PBE run on hexagonal HfN6Zr5 (P-6m2), +2.25% shear deformation between [0001] and [1-100] finished: density of states within about 0.4 eV of the Fermi level = 0.260 states/eV per atom
PBE run on monoclinic HfSi4TiZr2 (Pm), (001) plane strained biaxially by -3%, remaining dimensions unchanged (remark: doubtful: the average over energy may be far from the value at the Fermi level itself, and can even change the other way) finished: density of states within about 0.4 eV of the Fermi level = 0.322 states/eV per atom
LDA run on monoclinic C5GeSi6 (Cm), +1.6% axial strain along [001] at fixed cross-section finished: density of states within about 0.4 eV of the Fermi level = 0.086 states/eV per atom
LDA run on trigonal CGeSi2 (P3m1), (0001) biaxial strain, ε = +0.5% finished: density of states within about 0.4 eV of the Fermi level = 0.225 states/eV per atom